Task: estimate the PET-OMat-S (machine-learned potential) result for RhCo2NiAg2 [P1].
Answer: bulk modulus 140 GPa

Task: estimate the MACE-MPA-0 (machine-learned potential) result for TiNb10 [C2/m].
Answer: bulk modulus 157 GPa

Task: estimate the MACE-MPA-0 (machine-learned potential) result for TiAlBr5Cl [P1].
Answer: bulk modulus 26 GPa

Task: estimate the PET-OMat-S (machine-learned potential) result for Ca2Mn2VO8 [C2].
Answer: bulk modulus 125 GPa

Q: What does SevenNet-0 (machine-learned potential) give for YMn3Al2Ga2O12 [C2/m] (remark: not the ground state)?
A: The bulk modulus is 181 GPa.

Q: What does PET-MAD-S 1.6 (machine-learned potential) give for RuOs2Pd4 [C2/m]?
A: The bulk modulus is 219 GPa.

Q: What does PET-OMAD-S (machine-learned potential) give for In8GaSn6 [R-3]?
A: The bulk modulus is 44 GPa.

Q: What does PET-OMat-S (machine-learned potential) give for Cd4Hg6Se4TeS5 [Pm]?
A: The bulk modulus is 44 GPa.

Task: estimate the PET-OMAD-S (machine-learned potential) result for Zr4RuRh3 [Amm2].
Answer: bulk modulus 168 GPa

Q: What does HSE06 give for Ru5Ni2Al7 [P4/mmm]?
A: The bulk modulus is 205 GPa.

Q: What does r2SCAN give for Y4SiPTe2 [P2/m]?
A: The bulk modulus is 71 GPa.

Q: What does PET-OMat-S (machine-learned potential) give for Co2Ni3Cu2 [I4mm]?
A: The bulk modulus is 178 GPa.